Calculated properties

| formula | symmetry | case | functional | remark | result |
|---|---|---|---|---|---|
| AgK2S4V | Fddd | - | HISS | - | computed min. direct gap 2.861 eV |
| GaMn6Sn5Zr | P-6m2 | Sn(i)⁰ defect, 39-atom supercell, referenced to the pure elements | DFT-r2SCAN | - | formation energy E_f 2.91 eV |
| Ag3CuS8Sn2Zn2 | P1 | - | PET-OMat-S (machine-learned potential) | - | Voigt–Reuss–Hill shear modulus 17.96 GPa; E_Hill 48.46 GPa; maximum phonon frequency at Γ (simulation cell) 335.6 cm-1; formation energy referenced to the Pmc21 phases of Cu2ZnSnS4 and Ag2ZnSnS4 5.284 meV atom⁻¹; νH 0.349; aggregate compressional wave velocity VP 4.101 km/s |
| Hg3Se4Zn | I-42m | V(Hg)⁰ defect (site 2 of 2), supercell size: 32 atoms | DFT-PBEsol | - | computed HOMO-LUMO gap 0.000 eV |
| ZrMn6Ge6 | P6/mmm | - | DFT-r2SCAN | - | magnetization M 1.02 μB per atom |
| Al9CaSr2 | R-3m | V(Al)⁰ defect (site 3 of 3), 48-atom supercell, referenced to the pure elements | DFT-HSE06 | doubtful: it includes the strain energy of another functional's geometry | formation energy E_f 0.99 eV |
| MgAl2O4 | I41/amd | As substituting for Mg, 1 in 4 | LAK | doubtful: it includes the strain energy of another functional's geometry | energy of substitution 7.98 eV |
| Al3As2In2P3 | Imm2 | - | DFT-r2SCAN | - | atomic volume 23.4 Å³/atom |
| Ca2RhPt3Sn4 | P-4m2 | - | r²SCAN+SOC | - | DOS within ~0.4 eV of EF 0.436 states/eV per atom |
| AlSbTe3(1 0 0) surface | P-1 | 8.1 Å thin film | revTPSS | doubtful: it includes the strain energy of another functional's geometry | surface energy γ 0.06 J/m2 |
| potassium hexafluoronickelate(IV) | Fm-3m | V(F)⁰ defect, supercell size: 36 atoms | DFT-PBEsol | - | total magnetic moment per cell 1 Bohr magnetons; maximum spin magnetic moment on a single atom 0.697 Bohr magnetons |
| BaLa2S5Zn | I4/mcm | - | TASK | - | computed maximum bandgap in the neighbourhood of the Fermi energy 2.560 eV; computed HOMO-LUMO gap 2.560 eV |